Simulation summary

Hf(NMe2)4 adsorbed on hydroxylated rutile SnO2(110), with 4.7 terminal OH and 4.7 bridging OH per nm², coverage 0.78 per nm², intact by r2SCAN+rVV10 (remark: not checked against measurements; the gap nearly closes, so it's sensitive to the cell and method; depends on the slab's thickness; at best metastable, as a reacted form is lower in r2SCAN+rVV10) => adsorption energy (negative if bound) -1.01 eV
cyclo[C(CHCH3)CHCHCHCH] adsorbed on Rh(211) by RPBE//rev-vdW-DF2 (remark: the same calculation in rev-vdW-DF2 missed its lab check) => adsorption energy (negative if bound) -1.77 eV, formation energy (against CH4(g) and H2(g)) 7.26 eV
Ta(NMe2)5 adsorbed on bare bixbyite Y2O3(111), coverage 0.52 per nm², intact by rev-vdW-DF2//r2SCAN+rVV10 (remark: not checked against measurements) => adsorption energy (negative if bound) -1.79 eV
HNEt2 adsorbed on bare monoclinic ZrO2(-111), coverage 0.75 per nm², intact by ωB97M-V//r2SCAN+rVV10 => adsorption energy (negative if bound) -1.65 eV
NH3 adsorbed on Ir(111) precovered with 13.6 F per nm², 1.03 nm² cell by RPBE//rev-vdW-DF2 (remark: the same calculation in rev-vdW-DF2 missed its lab check on clean surfaces) => adsorption energy (negative if bound) -2.16 eV, change in adsorption energy from the clean surface (positive if weaker) -1.43 eV
Fe(acac)3 on hydroxylated α-Al2O3(0001) (15.3 bridging OH/nm²), coverage 0.73 per nm², intact by HSE06-D3//r2SCAN+rVV10 (remark: not checked against measurements) => adsorption energy (negative if bound) -1.42 eV
MeNH2 adsorbed on amorphous HfO2 with 6.7 OH per nm², coverage 0.84 per nm², intact by RPBE-D3//r2SCAN+rVV10 (remark: not checked against measurements; one small patch, and a learned potential made the glass) => adsorption energy (negative if bound) -1.11 eV
hexafluoroacetylacetone (enol) adsorbed on α-cristobalite SiO2(101) with 4.9 single silanols per nm², coverage 0.61 per nm², intact by rev-vdW-DF2//r2SCAN+rVV10 (remark: the same calculation in r2SCAN+rVV10 missed its lab check) => adsorption energy (negative if bound) -0.58 eV